Within ωB97M-V//ωB97X-D3(BJ), the gas-phase silylation reaction GeCl4 + SiHCl3 → GeCl3SiCl3 + HCl is found to have an Eckart transmission coefficient for the highest-energy transition state at 100 °C of 2.9, an Eckart transmission coefficient for the highest-energy transition state at 200 °C of 1.8, an Eckart transmission coefficient for the highest-energy transition state at 300 °C of 1.5 and an Eckart transmission coefficient for the highest-energy transition state at 400 °C of 1.3.

the gas-phase protolysis Co(acac)2 + HCOOH → Co(HCOO)(acac) + Hacac (Hacac: acetylacetone (enol), acac: acetylacetonate) was studied in ωB97M-V//ωB97X-D3(BJ), where its Eckart transmission coefficient for the highest-energy transition state at 100 °C equals 1, its Eckart transmission coefficient for the highest-energy transition state at 200 °C equals 1, its Eckart transmission coefficient for the highest-energy transition state at 300 °C equals 1 and its Eckart transmission coefficient for the highest-energy transition state at 400 °C equals 1.

Within ωB97M-V//ωB97X-D3(BJ), gas-phase protolytic ligand exchange between TiF4 and (CH3)2NNH2 forming Ti(CH3N(CH3)NH)F3 and HF is found to have an Eckart transmission coefficient for the highest-energy transition state at 100 °C of 1, an Eckart transmission coefficient for the highest-energy transition state at 200 °C of 1, an Eckart transmission coefficient for the highest-energy transition state at 300 °C of 1 and an Eckart transmission coefficient for the highest-energy transition state at 400 °C of 1.

Within ωB97M-V//ωB97X-D3(BJ), the gas-phase addition Mo((CH3)3CN)2(N(CH3)2)2 + NH3 → Mo((CH3)3CNH)((CH3)3CN)(N(CH3)2)2(NH2) is found to have an Eckart transmission coefficient for the highest-energy transition state at 100 °C of 4.6, an Eckart transmission coefficient for the highest-energy transition state at 200 °C of 2.4, an Eckart transmission coefficient for the highest-energy transition state at 300 °C of 1.8 and an Eckart transmission coefficient for the highest-energy transition state at 400 °C of 1.5.